Computed values

MgHf2FeIr2Al2 (P-4m2) was studied in DFT (r2SCAN), where its ΔEf equals -0.68 eV atom⁻¹. TaFePd6 (P4/mmm) was studied in DFT (r2SCAN), where its ΔEf equals -0.35 eV atom⁻¹. In experiments on As2O4 (phase not stated), the formation enthalpy is -189.7 kcal/mol (298 K). Within r2SCAN+rVV10, arsenic dioxide (AsO2) (P-1) is found to have a ΔEf of -1.26 eV atom⁻¹. CuV2Te4 (Pm) was studied in DFT (r2SCAN), where its ΔEf equals -0.43 eV atom⁻¹. Hf2Pd2GaBi (I-42d) was studied in DFT (r2SCAN), where its ΔEf equals -0.62 eV atom⁻¹. HgTiTeO6 (P-31c) was studied in DFT (r2SCAN), where its ΔEf equals -1.66 eV atom⁻¹. Y5ZrIr6 (Immm) was studied in DFT (r2SCAN), where its ΔEf equals -0.87 eV atom⁻¹. Mn2FeGeC (C2/m) was studied in DFT (r2SCAN), where its ΔEf equals -0.05 eV atom⁻¹.